First-principles data

Pt4S2Se5Te (space group P3m1) / r²SCAN+rVV10 (remark: doubtful: it includes the strain energy of another functional's geometry) / enthalpy of formation: -0.43 eV/atom
GaInB2As3Sb (space group Cm) / PET-OMAD-S (machine-learned potential) / enthalpy of formation: 0.12 eV/atom
niobium gallium germanide Nb10GaGe (space group C2/m) / vdW-DF-cx (remark: doubtful: it includes the strain energy of another functional's geometry) / enthalpy of formation: -0.16 eV/atom
strontium calcium fluoride SrCaF4 (space group I41/amd) / PET-MAD-S 1.6+D3(BJ) (machine-learned potential) / enthalpy of formation: -4.30 eV/atom
barium scandium oxide Ba2ScO4 (space group I4/mmm) / r²SCAN / enthalpy of formation: -3.00 eV/atom
PdAg4Sn (space group C2/m) / PBEsol / enthalpy of formation: -0.11 eV/atom
AgAt (space group F-43m) / PET-MAD-S 1.6 (machine-learned potential) / enthalpy of formation: -0.21 eV/atom
scandium palladium arsenide ScPdAs (space group F-43m) / PBEsol / enthalpy of formation: -1.06 eV/atom